First-principles data

| formula | symmetry | system | method | remark | minimum Mg–O interatomic distance in charge state +4 [angstrom] | Δr(Mg) from the lattice site, q = +4 [angstrom] | minimum Mg–O interatomic distance in charge state +3 [angstrom] | Δr(Mg) from the lattice site, q = +3 [angstrom] |
|---|---|---|---|---|---|---|---|---|
| HfSiO4 | I41/amd | Mg on Si's site | DD-RSH-CAM | this charge state isn't settled | 1.90 | 2.20 | 1.90 | 1.82 |